r2SCAN-D4/SMD//B3LYP-D4 predicts that aqueous Si-Si hydrolysis in SiGe modeled as the SiH<sub>2</sub>(OH)-Si(SiH<sub>3</sub>)(GeH<sub>3</sub>)<sub>2</sub> cluster (microsolvated by 3 additional waters, in pure water, direct adduct-free channel) (remark: this method missed its lab check) has a Gibbs free energy of activation ΔG‡ at 25 °C for the greatest climb from the reactants or any previously reached minimum of 72.3 kJ mol⁻¹ and a log10 of the reaction rate per bond in 1/s from the Eyring equation for pure water at 25 °C of 0.1. RPBE gives a single Ru adatom at an A-type step on Ru(0001) (remark: the same calculation in r2SCAN+rVV10 missed its lab check on metal adatoms) an E<sub>ads</sub> at the step foot (vs. free atom, negative = bound) of -5.701 eV.